Simulation summary

tetragonal Co₂Ni [No. 129]
functional: MACE-MPA-0 (machine-learned potential)
remark: without LO-TO splitting
highest-frequency Γ mode without LO–TO splitting: 245 1/cm

PTaF8 [Cmmm]
functional: PBE+D3(BJ)
remark: doubtful
electron effective mass: 6.91 m₀

orthorhombic Zr₃HfSe₈ [No. 25]
functional: PBE+D3(BJ)
cell volume per atom: 25.8 Å³/atom

Au2Bi2PNCl2 [R3m]
functional: rVV10
D(E) averaged from about 0.2 eV below to about 0.2 eV above EF: 0.333 states/eV per atom

tetragonal BaAu₂Se₂ [No. 139]
functional: PET-OMAD-S (machine-learned potential)
remark: without LO-TO splitting
highest-frequency Γ mode without LO–TO splitting: 156 1/cm

tetragonal RhNiAl₂ [No. 123], under uniaxial strain of +2.4% in the [001] direction
functional: MACE-MPA-0 (machine-learned potential)
elastic strain energy: 3.500 meV per atom
applied uniaxial stress (σ > 0 for tension): 3.528 GPa

orthorhombic TiPd [No. 51], at a pressure of 9 GPa
functional: PBEsol
D(E) averaged from about 0.4 eV below to about 0.4 eV above EF: 1.132 states/eV per atom

hexagonal TaMn₆Al₃As₃ [No. 187], (0001) biaxial strain, ε = -2.4%
functional: PBEsol
magnetic moment: 0.83 Bohr magnetons per atom